DFT results

According to r2SCAN, intermetallic La3Rh2PdIn3 (P-62m, no. 189) has a real permittivity ε′ at 633 nm of -0.50 and an Im(ε) at 633 nm of 20.